DFT results

[PBEsol] Li3 Ni2 O6 Sb1(010) slab (space group C2/m), t_film = 8.9 Å: electron affinity χ = 4.44 eV
[PET-OMAD-S (machine-learned potential)] La2 Na1 Te4 Tl1 (space group P2/m), neutral interstitial copper atom, pure-element reservoirs, 32-atom supercell: E_f = 0.25 eV
[PBEsol] La2 Mg1 Sn8 (space group Cmmm): density of states within about 0.4 eV of the Fermi energy = 0.547 states/eV per atom
[optPBE-vdW] K1 Lu1 O2 (space group P6₃/mmc): directional harmonic mean hole mass ⟨1/m_h*⟩⁻¹ = 1.234 mₑ